Simulation summary

We ran LDA on r2SCAN+rVV10 geometries on a free-standing (101) film of 5 cation layers cut from tetragonal (P42/nmc) HfO2 (indexed on a 3.6 × 3.6 × 5.2 Å cell, with 1 HCl taken up on each face per 45 Å² cell) (remark: not checked against measurements; sensitive to the arrangement of H) and found that its absolute vacuum-level difference between the two surfaces is 0.00 eV.
When a substrate-free Hf0.5Zr0.5O2 film 8 cation layers thick, cut parallel to the (100) plane of the tetragonal P42/nmc crystal (hkl for a 3.6 × 3.6 × 5.2 Å cell, Hf/Zr planes alternating, 3 × (O → NH) per face per 37 Å²) is calculated with r2SCAN on r2SCAN+rVV10 geometries (remark: not checked against measurements; it may have no barrier to the lower form; sensitive to the arrangement of H; only metastable), the absolute vacuum-level difference between the two surfaces is 0.00 eV.
When an unsupported c-ZrO2(111) film (P-43m, 5 cation layers) (2 H2O(ads) per side per cell, cell area 45 Å²) is calculated with r2SCAN+rVV10 (remark: not checked against measurements; the film left that phase as it relaxed, and what it became depends on the search; sensitive to the arrangement of H), the absolute vacuum-level difference between the two surfaces is 0.23 eV.